DFT results

methylated amorphous SiO2 (a model of SiOCH), with 2.8 Si-CH3 and 1.4 OH per nm², reaction O-H* + SiH2(NEt2)2 → O-SiH(NEt2)2* + H2 (SiH2(NEt2)2 = bis(diethylamino)silane), 1.45 nm² cell by ωB97M-V//r2SCAN+rVV10 (remark: r2SCAN+rVV10 missed its lab check on barriers; one patch of a glass that a learned potential made; the slab may have a lower form) => ΔE‡ (from the adsorbed state) 1.64 eV, apparent barrier (transition state vs. separated reactants) 0.58 eV